DFT results

We ran r2SCAN meta-GGA on an O vacancy near the interface of amorphous Y2O3 on amorphous SiO2 (2.7 Å into the amorphous Y2O3 from interface 1, at a site bonded to 4 Y) (remark: one site in one model; the glass itself may hold the carrier; the defect moves or rebonds away from this site; a lower structure may be missing; the same calculation in HSE06 missed its lab check) and found that its (+2/0) charge transition level above the VBM of amorphous Y₂O₃ is 3.28 eV.